crystal	symmetry	method	result
Ba2Pt4AgZn3	P-4m2	r2SCAN	nearest neighbours (Pt–Zn) 2.54 Å; nearest neighbours (Pt–Ag) 2.72 Å; nearest neighbours (Ba–Pt) 3.30 Å
Y6Bi2AsTe3	C2/m	r2SCAN+rVV10	nearest neighbours (Y–As) 2.82 Å; nearest neighbours (Y–Te) 3.05 Å; nearest neighbours (Y–Bi) 3.06 Å
Zr$_{4}$AuGa	No. 124	r2SCAN	nearest neighbours (Au–Au) 2.72 Å; nearest neighbours (Ga–Ga) 2.72 Å; nearest neighbours (Zr–Ga) 2.88 Å
RhAu$_{7}$	No. 225	r2SCAN	nearest neighbours (Au–Au) 2.89 Å; nearest neighbours (Rh–Au) 2.89 Å
Ca$_{2}$RhPd$_{3}$Ga$_{4}$	No. 115	r2SCAN	nearest neighbours (Pd–Ga) 2.48 Å; nearest neighbours (Rh–Ga) 2.48 Å; nearest neighbours (Ca–Pd) 3.24 Å
Ca$_{8}$PdAu$_{5}$	No. 82	r2SCAN	nearest neighbours (Ca–Pd) 2.93 Å; nearest neighbours (Ca–Au) 2.98 Å
Sc2TiIn	Cmcm	r2SCAN	nearest neighbours (Sc–In) 2.99 Å; nearest neighbours (Sc–Ti) 3.02 Å
CaMg$_{2}$Au$_{2}$Al$_{2}$	No. 166	r2SCAN	nearest neighbours (Au–Al) 2.58 Å; nearest neighbours (Mg–Au) 2.83 Å; nearest neighbours (Ca–Al) 3.29 Å